Relaxed structures from a DFT study of Er on Al's site in ScAl7N8 (Cm)

They can include metastable forms and reference structures, such as a clean host or a free molecule. Learned potentials proposed many of the starting structures, and made any amorphous part.

A periodic cell (Al55ErN64Sc8), relaxed in r2SCAN:
128
Lattice="-10.0372 -6.3218 -0.0035 10.0372 -6.3218 0.0035 0.0141 -6.3218 10.9645" pbc="T T T"
Al 0.034 -9.482 0.025
N 1.98 -9.487 0.012
Sc -10.034 -6.322 -0.001
N -7.96 -6.322 -0.002
Al -4.969 -6.322 0.02
N -3.019 -6.322 0.012
Al 5.041 -6.322 0.029
N 7.004 -6.321 0.021
Al 0.034 -3.162 0.025
N 1.98 -3.157 0.012
Al 2.574 -11.073 0.935
Al -2.462 -11.003 0.894
Al 7.575 -7.962 0.898
Al -7.463 -7.893 0.931
Al -2.462 -7.91 0.942
Al 2.533 -7.888 0.932
Al 2.533 -4.756 0.932
Al -2.462 -4.733 0.941
N -0.577 -10.971 0.992
N -0.575 -7.998 0.995
N -5.582 -7.81 0.977
N 4.402 -7.81 0.964
N -5.583 -4.834 0.977
N 4.402 -4.834 0.963
N -0.575 -4.645 0.995
N -0.578 -1.673 0.992
N -3.165 -10.86 2.619
N 6.872 -8.106 2.622
Al -5.026 -11.028 2.712
Al 0.097 -11.023 2.736
N 1.982 -11.032 2.74
Al -9.941 -7.943 2.732
N -8.055 -7.935 2.736
Al -4.99 -7.872 2.746
Al 5.011 -7.938 2.715
N -3.079 -7.849 2.75
Al -4.99 -4.772 2.746
N -3.079 -4.795 2.749
Al 0.049 -7.916 2.752
N 1.96 -7.912 2.76
Al 0.049 -4.729 2.751
N 1.961 -4.732 2.76
N -0.618 -9.483 3.537
N -5.657 -6.322 3.542
N 4.476 -6.322 3.536
N -0.618 -3.161 3.537
Er -2.492 -12.644 3.639
Al 2.49 -12.644 3.642
Al 7.528 -9.545 3.618
Al -2.51 -9.421 3.614
Al 2.553 -6.322 3.631
N -0.294 -12.644 3.675
Al -7.449 -9.481 3.663
N -5.549 -9.464 3.673
Al 2.588 -9.485 3.666
N 4.489 -9.502 3.676
Al -2.429 -6.322 3.66
N -0.508 -6.322 3.667
Al 0.114 -12.644 5.542
N 2.045 -12.644 5.525
Sc 5.01 -12.644 5.477
N -7.978 -9.473 5.481
Al -4.969 -9.481 5.509
N -3.01 -9.486 5.491
Sc -0.013 -9.492 5.479
N 2.059 -9.493 5.484
Al 5.068 -9.485 5.513
N 7.027 -9.479 5.495
Sc 10.024 -9.473 5.483
N -2.946 -6.322 5.48
Al 0.061 -6.322 5.507
N 2.031 -6.322 5.495
Sc 4.936 -6.322 5.539
N -3.063 -12.643 5.705
Al 2.58 -14.245 6.439
Al 7.584 -11.084 6.43
Al -7.489 -11.03 6.434
Al 2.579 -11.043 6.438
Al -2.453 -7.881 6.426
Al 2.549 -7.936 6.437
Al -2.47 -14.218 6.483
N -0.578 -14.121 6.474
N -0.578 -11.167 6.474
Al -2.47 -11.068 6.483
N 4.459 -10.968 6.476
N -5.613 -10.938 6.489
N -5.578 -7.998 6.473
N 4.425 -8.027 6.493
N -0.565 -7.806 6.467
N -0.565 -4.838 6.467
Al 0.044 -14.205 8.233
N 1.95 -14.21 8.24
Al -9.996 -11.084 8.228
N -8.091 -11.078 8.242
Al 0.044 -11.082 8.233
N 1.95 -11.078 8.24
N 6.972 -11.05 8.24
Al -4.98 -11.035 8.239
Al 5.062 -11.045 8.236
Al -4.975 -7.921 8.232
N -3.065 -7.915 8.236
Al 0.041 -7.881 8.231
N 1.946 -7.888 8.245
Al 5.057 -7.93 8.243
N -3.076 -14.254 8.271
N -3.076 -11.033 8.271
N -0.62 -12.644 9.023
N -5.64 -9.477 9.036
N 4.397 -9.489 9.039
N -0.616 -6.322 9.034
Al -2.418 -15.805 9.131
N -0.504 -15.807 9.14
Al 2.516 -15.802 9.127
Al -7.443 -12.644 9.137
N -5.526 -12.644 9.14
Al -2.504 -12.643 9.124
Al 2.591 -12.644 9.138
N 4.509 -12.644 9.145
Al 7.538 -12.643 9.124
Al -2.418 -9.482 9.131
N -0.504 -9.48 9.139
Al 2.515 -9.485 9.126
N -2.927 -15.779 10.927
N -2.926 -9.508 10.928
Sc -0.006 -12.644 10.962
N 2.06 -12.644 10.954
Sc -4.996 -9.48 10.959
Sc 5.041 -9.486 10.963

A periodic cell (Al55ErN64Sc8, charge -1, atomic moments summing to 0.5 μB), relaxed in r2SCAN with forces of up to 0.15 eV/Å left:
128
Lattice="-10.0372 -6.3218 -0.0035 10.0372 -6.3218 0.0035 0.0141 -6.3218 10.9645" pbc="T T T"
Sc -5.001 -9.493 0.018
Al 0.044 -9.479 0.022
N 1.985 -9.486 0.011
Sc -10.025 -6.326 0
N -7.953 -6.323 -0.002
Al -4.967 -6.324 0.023
N -3.016 -6.316 0.015
Sc -0.013 -6.318 0.001
Al 5.044 -6.315 0.042
N 7.01 -6.32 0.018
Al 0.04 -3.159 0.031
N 1.987 -3.159 0.018
Al 2.571 -11.073 0.938
Al -2.445 -10.996 0.874
Al 7.572 -7.952 0.916
Al -7.465 -7.892 0.938
Al -2.461 -7.908 0.941
Al 2.537 -7.89 0.932
N 4.403 -7.82 0.948
Al 2.55 -4.757 0.949
Al -2.461 -4.728 0.947
N -0.561 -10.968 0.979
N -0.575 -7.995 0.988
N -5.585 -7.806 0.979
N -5.585 -4.837 0.98
N 4.414 -4.836 0.997
N -0.577 -4.643 0.996
N -0.58 -1.672 0.993
N -3.141 -10.815 2.562
N 6.864 -8.086 2.638
Al 0.082 -11.027 2.738
N 1.975 -11.036 2.743
Al 4.995 -7.952 2.707
Al -9.97 -7.92 2.743
N -8.078 -7.923 2.738
Al -4.992 -7.864 2.746
Al 0.041 -7.912 2.746
Al -4.989 -4.771 2.748
Al -4.996 -11.038 2.797
N 1.942 -7.923 2.751
N -3.078 -7.834 2.75
N -3.078 -4.785 2.754
Al 0.042 -4.718 2.754
N 1.944 -4.73 2.762
N -0.612 -9.475 3.531
N 4.412 -6.373 3.487
N -5.659 -6.315 3.542
N -0.625 -3.153 3.54
Al 2.489 -12.643 3.646
Al 7.524 -9.528 3.625
Al -2.505 -9.415 3.608
Al 2.534 -6.333 3.626
Er -2.572 -12.581 3.688
N -0.337 -12.627 3.684
Al -7.461 -9.474 3.66
Al 2.581 -9.486 3.667
N 4.482 -9.515 3.675
N -5.576 -9.425 3.655
Al -2.43 -6.313 3.664
N -0.511 -6.316 3.668
Sc -5.055 -12.552 5.485
Al 0.096 -12.648 5.541
N 2.043 -12.646 5.528
Al -4.932 -9.552 5.472
N -7.984 -9.48 5.481
N -2.962 -9.475 5.498
Sc -0.019 -9.489 5.481
N 2.062 -9.484 5.487
Al 5.07 -9.47 5.517
N 7.034 -9.488 5.503
Sc 10.025 -9.478 5.483
Sc -5.027 -6.336 5.474
N -2.946 -6.321 5.484
Al 0.064 -6.32 5.511
N 2.018 -6.318 5.493
N -2.999 -12.678 5.789
Al 2.592 -14.256 6.431
Al 7.586 -11.087 6.431
Al -7.493 -11.036 6.44
Al 2.579 -11.039 6.436
Al -2.441 -7.877 6.43
Al 2.583 -7.92 6.427
Al -2.447 -14.241 6.511
N -0.551 -14.138 6.49
N -0.553 -11.163 6.489
Al -2.451 -11.076 6.494
N 4.461 -10.97 6.476
N -5.64 -10.927 6.534
N -5.561 -8.03 6.457
N 4.451 -8.007 6.478
N -0.554 -7.798 6.477
N -0.564 -4.839 6.474
Al -4.968 -14.246 8.223
Al 0.066 -14.207 8.239
N 1.972 -14.21 8.244
Al -9.993 -11.086 8.232
Al 0.063 -11.081 8.24
N 1.967 -11.076 8.248
N 6.978 -11.053 8.242
Al 5.067 -11.04 8.236
Al -4.969 -7.928 8.221
N -3.058 -7.916 8.239
Al 0.06 -7.88 8.232
N 1.964 -7.885 8.242
N -3.064 -14.265 8.291
N -8.093 -11.08 8.251
Al -4.973 -11.036 8.251
N -3.065 -11.025 8.285
N -0.608 -12.644 9.028
N -5.634 -9.473 9.044
N 4.411 -9.483 9.048
N -0.61 -6.325 9.036
Al -2.409 -15.808 9.133
N -0.493 -15.807 9.14
Al 2.526 -15.805 9.129
Al -7.431 -12.644 9.139
N -5.516 -12.644 9.148
Al -2.496 -12.645 9.124
Al 2.605 -12.643 9.144
N 4.52 -12.643 9.144
Al 7.544 -12.648 9.125
Al -2.408 -9.477 9.139
N -0.491 -9.478 9.144
Al 2.531 -9.48 9.131
N -2.917 -15.771 10.917
N -2.919 -9.5 10.935
N 2.067 -12.642 10.959
Sc -4.988 -9.487 10.961

A periodic cell (Al27ErN32Sc4, charge -1, atomic moments summing to 0.5 μB), relaxed in r2SCAN:
64
Lattice="-5.0116 6.3218 5.4805 5.0116 6.3218 -5.4805 -5.0257 6.3218 -5.484" pbc="T T T"
Al 0.079 11.025 -8.222
N -0.65 9.496 -7.403
Er -2.485 12.65 -7.4
Al -2.541 9.433 -7.339
N -0.27 12.65 -7.271
N -3.047 6.329 -5.474
Al -0.003 6.328 -5.476
Al -4.983 9.528 -5.471
N -3.038 9.514 -5.479
Sc -0.014 9.489 -5.465
N 2.053 9.497 -5.49
Al -4.983 15.772 -5.471
N -3.038 15.786 -5.48
Sc 4.865 6.328 -5.397
N -3.063 12.65 -5.27
Al -2.519 7.893 -4.566
N -0.652 7.809 -4.536
Al 2.572 7.899 -4.534
N -5.565 8.097 -4.486
N -5.627 10.972 -4.472
Al -2.485 11.081 -4.489
N -0.589 11.172 -4.474
Al -2.484 14.22 -4.489
N -5.627 14.327 -4.472
N -5.565 17.203 -4.486
N 1.794 4.514 -2.845
Al -0.053 4.713 -2.777
Al -0.053 7.943 -2.777
N 1.794 8.142 -2.845
N -3.037 4.71 -2.738
N -3.037 7.946 -2.737
Al -4.932 7.952 -2.742
Al -5.01 11.05 -2.723
N -3.108 11.036 -2.699
Al 0.01 11.1 -2.704
Al -5.01 14.25 -2.723
N -3.107 14.264 -2.699
N -0.595 6.328 -1.964
Al -7.553 9.545 -1.859
N -5.662 9.481 -1.923
N -0.668 12.65 -1.912
Al -2.548 12.65 -1.859
N -0.561 3.148 -1.813
Al -2.452 3.159 -1.806
Al -2.533 6.328 -1.848
Al -2.452 9.498 -1.806
N -0.561 9.508 -1.813
N -5.588 12.65 -1.832
Al -7.505 12.65 -1.803
N -2.969 6.328 0.043
Sc -0.076 6.328 0.032
Sc -5.026 9.489 0.015
N -2.959 9.482 -0.009
N -3.09 12.65 -0.05
Al -4.91 6.328 0.066
Al -7.53 11.085 0.914
Al -2.44 11.079 0.946
N -5.663 11.169 0.944
Al -2.469 4.715 0.965
N -5.601 7.806 1.007
Al -2.47 7.942 0.965
N -3.098 4.801 2.767
Al -5.001 7.877 2.776
N -3.098 7.855 2.767

A periodic cell (Al27ErN32Sc4), relaxed in HSE06:
64
Lattice="-5.0116 6.3218 5.4805 5.0116 6.3218 -5.4805 -5.0257 6.3218 -5.484" pbc="T T T"
Al 0.092 11.027 -8.227
N -0.638 9.5 -7.413
Al -2.531 9.427 -7.349
Er -2.507 12.644 -7.323
N -0.294 12.645 -7.29
Al 0.028 6.323 -5.46
Sc 4.988 6.323 -5.48
Al -4.99 9.484 -5.458
N -3.038 9.498 -5.478
Sc -0.018 9.5 -5.485
N 2.046 9.525 -5.519
Al -4.99 15.806 -5.458
N -3.039 15.791 -5.478
N 1.986 6.323 -5.45
N -3.092 12.645 -5.241
Al -2.474 7.889 -4.574
Al 2.542 7.976 -4.589
N -0.609 7.818 -4.539
N -5.603 7.993 -4.491
N -5.615 10.942 -4.472
Al -2.488 11.072 -4.473
N -0.588 11.167 -4.492
Al -2.488 14.218 -4.473
N -5.615 14.348 -4.472
N -5.603 17.297 -4.49
N 1.84 4.533 -2.868
N 1.84 8.113 -2.867
N -3.023 4.715 -2.758
Al -0.022 4.706 -2.777
N -3.023 7.931 -2.758
Al -0.022 7.939 -2.777
Al -4.92 7.94 -2.747
Al -4.99 11.037 -2.722
N -3.089 11.033 -2.679
Al 0.022 11.095 -2.727
Al -4.99 14.253 -2.722
N -3.088 14.256 -2.679
N -0.554 6.323 -1.952
Al -2.501 6.323 -1.863
Al -7.543 9.54 -1.869
N -5.649 9.467 -1.933
N -0.644 12.645 -1.926
N -0.538 3.139 -1.814
Al -2.432 3.167 -1.826
Al -2.433 9.478 -1.826
N -0.538 9.507 -1.814
Al -7.457 12.645 -1.827
N -5.539 12.645 -1.829
Al -2.525 12.644 -1.832
N -2.946 6.323 0.027
N -2.966 9.442 -0.038
Sc -5.03 9.468 -0.005
N -7.996 12.644 -0.015
Al -4.897 6.323 0.054
Sc -0.102 6.323 0.054
Al -2.47 10.992 0.891
Al -7.485 11.078 0.907
N -5.621 11.15 0.941
Al -2.46 4.715 0.96
N -5.599 7.8 0.988
Al -2.46 7.93 0.96
N -3.083 4.797 2.757
N -3.082 7.848 2.757
Al -4.989 7.872 2.754

A periodic cell (Al27ErN32Sc4, charge -1, net moment 1 μB), relaxed in HSE06:
64
Lattice="-5.0116 6.3218 5.4805 5.0116 6.3218 -5.4805 -5.0257 6.3218 -5.484" pbc="T T T"
Al 0.06 11.029 -8.229
N -0.626 9.499 -7.386
Al -2.514 9.437 -7.333
Er -2.585 12.706 -7.287
N -0.333 12.655 -7.297
N 2.006 6.32 -5.456
Al -4.972 9.503 -5.462
N -3.021 9.484 -5.466
Sc 0.016 9.479 -5.46
N 2.077 9.54 -5.539
Al -4.944 15.738 -5.49
N -2.982 15.798 -5.48
Al 0.045 6.327 -5.441
N -3.019 12.597 -5.164
Al -2.454 7.882 -4.557
Al 2.578 7.983 -4.624
N -0.592 7.811 -4.503
N -5.573 7.99 -4.519
N -5.583 10.969 -4.497
N -0.554 11.147 -4.488
Al -2.469 14.201 -4.469
N -5.584 17.266 -4.511
Al -2.455 11.038 -4.446
N -5.643 14.358 -4.431
N 1.858 4.546 -2.852
N 1.874 8.162 -2.94
N -3.053 4.709 -2.77
Al -0.015 4.695 -2.785
Al -4.93 7.937 -2.759
N -3.035 7.926 -2.751
Al 0.02 7.921 -2.695
N -3.082 11.02 -2.66
Al -4.976 11.05 -2.748
Al 0.041 11.096 -2.73
Al -4.985 14.255 -2.71
N -3.08 14.259 -2.674
N -0.617 6.267 -1.999
N -5.636 9.478 -1.957
Al -2.513 6.307 -1.87
Al -7.526 9.548 -1.889
N -0.634 12.645 -1.93
N -0.528 3.133 -1.825
Al -2.425 3.178 -1.842
Al -2.433 9.472 -1.814
N -0.547 9.534 -1.826
N -5.522 12.647 -1.814
Al -2.515 12.638 -1.839
Al -7.437 12.652 -1.819
Al -4.916 6.316 0.044
N -2.966 6.329 0.02
Sc -0.046 6.418 -0.005
N -2.977 9.442 -0.027
Sc -5.041 9.463 -0.023
N -7.981 12.642 -0.01
Sc -0.009 12.624 -0.003
Al -2.424 4.736 0.943
Al -2.451 10.986 0.899
Al -7.47 11.079 0.911
N -5.602 11.142 0.933
N -5.578 7.801 0.995
Al -2.471 7.926 0.968
N -3.061 4.816 2.752
Al -4.976 7.872 2.758
N -3.076 7.855 2.775

A periodic cell (Al27ErN32Sc4, charge +1, net moment 1 μB), relaxed in HSE06:
64
Lattice="-5.0116 6.3218 5.4805 5.0116 6.3218 -5.4805 -5.0257 6.3218 -5.484" pbc="T T T"
Al 0.105 11.038 -8.221
N -0.637 9.515 -7.407
Er -2.539 12.575 -7.372
Al -2.501 9.356 -7.296
N -0.334 12.647 -7.292
N -2.969 6.333 -5.492
Al 0.028 6.337 -5.458
N -3.034 9.506 -5.473
Sc -0.007 9.511 -5.471
N 2.053 9.523 -5.507
Al -4.983 15.81 -5.453
N -3.037 15.803 -5.472
N 1.988 6.327 -5.439
Al -4.99 9.494 -5.445
N -3.064 12.654 -5.293
Al -2.466 7.892 -4.556
Al 2.556 7.98 -4.579
N -0.598 7.828 -4.524
N -5.596 8 -4.489
N -5.609 10.956 -4.47
Al -2.476 11.086 -4.474
N -0.585 11.172 -4.484
Al -2.483 14.225 -4.485
N -5.615 14.356 -4.467
N -5.6 17.31 -4.481
N 1.783 4.407 -2.936
Al -0.139 4.718 -2.763
Al -0.013 7.953 -2.764
N 1.866 8.088 -2.835
N -3.008 4.725 -2.748
Al -4.932 7.945 -2.74
N -3.029 7.93 -2.748
Al -4.987 11.046 -2.718
N -3.085 11.045 -2.683
Al 0.025 11.102 -2.72
Al -4.987 14.258 -2.72
N -3.087 14.26 -2.685
N -0.539 6.333 -1.939
Al -7.533 9.542 -1.857
N -5.644 9.478 -1.929
N -0.643 12.65 -1.916
N -0.536 3.141 -1.81
Al -2.443 3.162 -1.817
Al -2.501 6.336 -1.847
Al -2.433 9.483 -1.839
N -0.536 9.512 -1.806
Al -7.447 12.634 -1.823
N -5.534 12.656 -1.823
Al -2.522 12.653 -1.836
Sc -0.005 0.017 0.002
N -2.956 6.327 0.027
N -2.968 9.438 -0.039
Sc -5.035 9.471 -0.005
Al -4.914 6.328 0.053
Sc -0.088 6.335 0.067
Al -2.435 10.997 0.805
Al -7.494 11.082 0.904
N -5.618 11.159 0.945
Al -2.456 4.725 0.962
N -5.6 7.809 0.99
Al -2.458 7.924 0.956
N -3.08 4.795 2.759
N -3.09 7.848 2.754
Al -5 7.869 2.752

A periodic cell (Al27ErN32Sc4, charge -2, net moment 2 μB), relaxed in HSE06 with forces of up to 0.19 eV/Å left:
64
Lattice="-5.0116 6.3218 5.4805 5.0116 6.3218 -5.4805 -5.0257 6.3218 -5.484" pbc="T T T"
Al 0.029 11.029 -8.239
Al -2.522 9.434 -7.353
N -0.638 9.487 -7.411
N -0.367 12.645 -7.299
Er -2.682 12.645 -7.245
N -2.973 6.323 -5.485
N 2.005 6.323 -5.461
N -2.992 9.483 -5.467
Sc -0.015 9.486 -5.48
N 2.045 9.545 -5.532
Al -4.95 9.567 -5.491
Al -4.95 15.722 -5.491
N -2.992 15.807 -5.467
Al 0.041 6.323 -5.426
N -2.956 12.645 -5.078
Al -2.459 7.883 -4.551
Al 2.573 7.994 -4.621
N -0.592 7.82 -4.516
N -5.577 8.019 -4.537
N -5.63 10.964 -4.461
N -0.551 11.145 -4.479
N -5.63 14.325 -4.461
N -5.578 17.27 -4.536
Al -2.454 11.053 -4.437
Al -2.455 14.237 -4.437
N 1.871 4.497 -2.93
N 1.871 8.149 -2.93
N -3.089 4.707 -2.765
Al -4.983 7.939 -2.759
N -3.089 7.939 -2.766
Al 0.004 4.724 -2.703
Al 0.004 7.922 -2.703
Al -4.994 11.048 -2.738
N -3.097 11.018 -2.652
Al 0.032 11.093 -2.722
Al -4.994 14.241 -2.738
N -3.097 14.271 -2.652
N -0.725 6.323 -2.049
Al -2.574 6.323 -1.879
Al -7.533 9.533 -1.872
N -5.649 9.481 -1.93
N -0.641 12.645 -1.931
N -0.556 3.116 -1.832
Al -2.444 3.185 -1.833
Al -2.444 9.46 -1.833
N -0.556 9.529 -1.832
Al -7.439 12.645 -1.812
N -5.528 12.645 -1.802
Al -2.524 12.645 -1.846
Sc -0.013 6.322 -0.074
N -2.967 9.422 -0.052
Al -4.955 6.323 0.04
N -3.001 6.323 0.021
Sc -5.027 9.482 0
Sc -0.014 12.644 -0.004
Al -2.438 10.973 0.86
Al -7.47 11.085 0.93
Al -2.457 4.737 0.955
N -5.562 7.822 1.001
Al -2.457 7.908 0.955
N -5.604 11.147 0.965
N -3.078 4.807 2.772
N -3.078 7.839 2.772
Al -4.98 7.875 2.759

A periodic cell (Al27ErN32Sc4, charge -4), relaxed in HSE06:
64
Lattice="-5.0116 6.3218 5.4805 5.0116 6.3218 -5.4805 -5.0257 6.3218 -5.484" pbc="T T T"
Al -0.005 11.004 -8.278
N -0.627 9.476 -7.396
Al -2.511 9.451 -7.349
N -0.361 12.645 -7.331
Er -2.699 12.645 -7.236
N 2.022 9.558 -5.551
Al -4.889 9.727 -5.586
Al -4.888 15.561 -5.587
N -2.955 6.323 -5.461
N 2.036 6.323 -5.483
Al 0.072 6.323 -5.367
N -2.91 9.456 -5.446
Sc -0.039 9.462 -5.45
N -2.91 15.834 -5.446
N -2.921 12.645 -5.076
Al 2.621 8.017 -4.663
N -5.536 8.062 -4.597
N -5.536 17.227 -4.597
Al -2.422 7.867 -4.512
N -0.545 11.151 -4.486
N -0.553 7.805 -4.449
N -5.678 10.986 -4.415
Al -2.455 11.05 -4.449
Al -2.455 14.239 -4.449
N -5.678 14.303 -4.414
N 1.947 4.485 -2.984
N 1.947 8.161 -2.984
N -3.135 4.696 -2.769
N -3.135 7.949 -2.77
Al -5.016 7.964 -2.798
N -3.119 11.026 -2.664
Al -5.011 11.064 -2.728
Al 0.023 11.103 -2.73
Al -5.011 14.225 -2.728
N -3.119 14.263 -2.664
Al 0.063 4.728 -2.548
Al 0.063 7.918 -2.548
N -0.866 6.323 -2.059
N -0.611 3.057 -1.879
Al -2.669 6.323 -1.868
Al -7.523 9.517 -1.869
N -5.639 9.492 -1.916
N -0.611 9.588 -1.88
Al -2.529 12.645 -1.866
N -0.649 12.645 -1.941
Al -2.472 3.185 -1.85
Al -2.472 9.461 -1.85
Al -7.437 12.645 -1.786
N -5.53 12.645 -1.754
Sc -0.048 6.323 -0.164
N -2.989 9.41 -0.07
Al -4.988 6.323 0.023
N -3.058 6.323 0.041
Sc -5.051 9.505 0.03
Sc -0.002 12.644 -0.012
Al -2.391 10.951 0.818
Al -2.482 4.74 0.964
N -5.556 7.816 0.995
Al -2.482 7.906 0.964
Al -7.433 11.1 0.968
N -5.564 11.162 1.032
N -3.089 4.809 2.798
N -3.089 7.836 2.798
Al -4.988 7.864 2.751

A periodic cell (Al27ErN32Sc4, charge -3, net moment 1 μB), relaxed in HSE06:
64
Lattice="-5.0116 6.3218 5.4805 5.0116 6.3218 -5.4805 -5.0257 6.3218 -5.484" pbc="T T T"
Al 0.009 11.009 -8.257
N -0.635 9.483 -7.379
Al -2.516 9.447 -7.339
N -0.365 12.647 -7.315
Er -2.688 12.692 -7.247
N 2.055 9.55 -5.551
Al -4.892 15.574 -5.584
N -2.966 6.328 -5.474
N 2.02 6.316 -5.474
N -2.987 9.478 -5.456
Al -4.945 9.576 -5.496
N -2.915 15.832 -5.459
Al 0.056 6.334 -5.395
Sc -0.003 9.466 -5.443
N -2.948 12.627 -5.082
Al 2.601 7.994 -4.657
N -5.553 8.007 -4.567
N -5.562 17.216 -4.562
N -0.577 7.813 -4.46
Al -2.44 7.881 -4.528
N -5.633 10.964 -4.462
N -0.549 11.148 -4.491
Al -2.462 14.229 -4.455
Al -2.453 11.046 -4.438
N -5.675 14.307 -4.411
N 1.92 8.176 -2.99
N 1.892 4.513 -2.922
N -3.114 4.703 -2.773
Al -4.992 7.943 -2.777
N -3.105 7.942 -2.76
Al 0.014 4.725 -2.69
N -3.114 11.028 -2.659
Al -5 11.063 -2.744
Al 0.028 11.114 -2.736
Al -5.003 14.239 -2.719
N -3.1 14.275 -2.661
Al 0.055 7.926 -2.552
N -0.79 6.275 -2.052
Al -2.614 6.315 -1.871
Al -7.527 9.531 -1.884
N -5.641 9.487 -1.947
N -0.607 9.6 -1.872
Al -2.527 12.645 -1.858
N -0.646 12.658 -1.937
N -0.559 3.115 -1.839
Al -2.448 3.195 -1.847
Al -2.467 9.472 -1.832
N -5.529 12.647 -1.777
Al -7.438 12.653 -1.799
Sc -0.031 6.369 -0.111
Al -4.971 6.322 0.03
N -3.031 6.323 0.031
N -2.998 9.418 -0.049
Sc -5.064 9.488 -0.004
Sc -0.01 12.605 -0.009
Al -2.455 4.741 0.95
Al -2.42 10.955 0.857
Al -7.453 11.099 0.943
N -5.563 7.818 1.003
Al -2.484 7.909 0.966
N -5.584 11.157 0.979
N -3.076 4.82 2.775
N -3.087 7.849 2.792
Al -4.982 7.881 2.761

A periodic cell (Al27ErN32Sc4), relaxed in DD-RSH-CAM:
64
Lattice="-5.0116 6.3218 5.4805 5.0116 6.3218 -5.4805 -5.0257 6.3218 -5.484" pbc="T T T"
Al 0.094 11.026 -8.228
Al -2.532 9.426 -7.353
N -0.639 9.501 -7.414
Er -2.507 12.644 -7.324
N -0.286 12.645 -7.29
Al 0.026 6.323 -5.459
Sc 4.989 6.323 -5.479
Al -4.991 9.483 -5.455
N -3.038 9.498 -5.478
Sc -0.017 9.5 -5.486
N 2.047 9.526 -5.52
Al -4.992 15.806 -5.455
N -3.039 15.791 -5.479
N 1.986 6.323 -5.449
N -3.093 12.645 -5.234
Al -2.471 7.888 -4.574
Al 2.542 7.98 -4.589
N -0.61 7.818 -4.54
N -5.604 7.993 -4.49
N -5.616 10.941 -4.471
Al -2.487 11.074 -4.47
N -0.588 11.167 -4.491
Al -2.486 14.216 -4.47
N -5.616 14.348 -4.471
N -5.604 17.297 -4.489
N 1.836 4.527 -2.872
N 1.836 8.119 -2.872
N -3.022 4.714 -2.759
Al -0.024 4.705 -2.779
N -3.022 7.933 -2.759
Al -0.024 7.94 -2.779
Al -4.917 7.942 -2.748
Al -4.991 11.035 -2.722
N -3.089 11.032 -2.678
Al 0.022 11.097 -2.727
Al -4.99 14.255 -2.722
N -3.089 14.257 -2.678
N -0.555 6.323 -1.953
Al -2.504 6.323 -1.864
Al -7.544 9.542 -1.872
N -5.65 9.467 -1.934
N -0.645 12.645 -1.926
N -0.539 3.138 -1.814
Al -2.431 3.167 -1.826
Al -2.432 9.479 -1.825
N -0.539 9.507 -1.814
Al -7.456 12.645 -1.827
N -5.54 12.645 -1.83
Al -2.525 12.644 -1.832
N -2.943 6.323 0.03
N -2.965 9.441 -0.039
Sc -5.029 9.467 -0.005
N -7.995 12.644 -0.015
Al -4.895 6.323 0.056
Sc -0.102 6.323 0.055
Al -2.47 10.988 0.891
Al -7.483 11.079 0.907
N -5.622 11.15 0.941
Al -2.458 4.714 0.96
N -5.599 7.8 0.989
Al -2.458 7.931 0.96
N -3.083 4.798 2.757
N -3.083 7.848 2.757
Al -4.99 7.871 2.753

A periodic cell (Al27ErN32Sc4, charge -1, net moment 1 μB), relaxed in DD-RSH-CAM:
64
Lattice="-5.0116 6.3218 5.4805 5.0116 6.3218 -5.4805 -5.0257 6.3218 -5.484" pbc="T T T"
Al 0.064 11.026 -8.231
N -0.627 9.499 -7.386
Al -2.515 9.435 -7.336
Er -2.582 12.706 -7.291
N -0.323 12.655 -7.296
N 2.006 6.32 -5.457
Al -4.974 9.503 -5.461
N -3.021 9.486 -5.466
Sc 0.017 9.479 -5.46
N 2.078 9.541 -5.541
Al -4.945 15.734 -5.491
N -2.98 15.8 -5.479
Al 0.043 6.327 -5.439
N -3.021 12.597 -5.159
Al -2.452 7.881 -4.556
Al 2.578 7.987 -4.624
N -0.593 7.811 -4.502
N -5.574 7.992 -4.518
N -5.585 10.969 -4.496
N -0.554 11.149 -4.488
Al -2.469 14.199 -4.467
N -5.585 17.265 -4.51
Al -2.454 11.042 -4.444
N -5.643 14.355 -4.428
N 1.853 4.539 -2.856
N 1.871 8.169 -2.946
N -3.051 4.708 -2.77
Al -0.017 4.694 -2.787
Al -4.927 7.939 -2.76
N -3.033 7.927 -2.751
Al 0.019 7.923 -2.694
Al -4.977 11.049 -2.747
N -3.083 11.02 -2.66
Al 0.04 11.099 -2.731
Al -4.987 14.256 -2.71
N -3.082 14.26 -2.673
N -0.617 6.265 -1.996
N -5.637 9.477 -1.957
Al -2.514 6.306 -1.87
Al -7.527 9.55 -1.892
N -0.634 12.646 -1.93
N -0.53 3.132 -1.826
Al -2.424 3.177 -1.841
Al -2.431 9.473 -1.814
N -0.55 9.537 -1.828
N -5.524 12.647 -1.814
Al -2.515 12.638 -1.839
Al -7.437 12.652 -1.82
Al -4.912 6.316 0.047
N -2.963 6.329 0.023
Sc -0.043 6.415 -0.003
N -2.975 9.44 -0.028
Sc -5.04 9.464 -0.022
N -7.98 12.643 -0.01
Sc -0.009 12.624 -0.002
Al -2.423 4.734 0.943
Al -2.45 10.982 0.899
Al -7.468 11.08 0.911
N -5.603 11.142 0.933
N -5.578 7.801 0.995
Al -2.468 7.926 0.969
N -3.061 4.817 2.752
Al -4.977 7.871 2.757
N -3.077 7.854 2.774
